DFT results

[r2SCAN+U+V (U and V by linear response)] Li2CrF6 in P21/c, element: Cr: DFT+U+V bandgap E_g (r2SCAN functional) = 3.39 eV
[r2SCAN+U+V (U and V by linear response)] CuSc5S8 in F-43m, element: Sc: DFT+U+V bandgap E_g (r2SCAN functional) = 1.95 eV